At the vdW-DF-cx level, CsCl-type NiTi (4 GPa) shows a density of states within about 0.2 eV of the Fermi level of 1.365 states/eV per atom and a mean Fermi velocity of 3.478 10⁵ m/s. At the PBEsol level, ordered Mg0.5Zn0.5S0.75Te0.25 (Pmmm, orthorhombic) shows a density of states within about 0.2 eV of the Fermi level of 0.099 states/eV per atom.